First-principles data

With r2SCAN meta-GGA, we obtain for ZrInSeS [R3m] a 3p orbital population per S atom (occupied states) of 4.6 and an occupied S 3p band centre relative to E$_{F}$ of -4.25 eV.